Simulation summary

Cs$_2$GeCl$_5$Br in I4mm, tetragonal by DFT (PBEsol) (remark: doubtful) => directionally averaged hole effective mass (harmonic mean) 1.384 m_e
MgZnCdSSe$_2$ in Cc, monoclinic by DFT (r2SCAN) => directionally averaged hole effective mass (harmonic mean) 0.464 m_e, highest phonon frequency at q = 0 for the cell used in the calculation 342.1 cm⁻¹, MgCd$_2$SSe$_2$–MgZn$_2$SSe$_2$ mixing energy (Cmc21 endmembers as reference) 0.811 meV per atom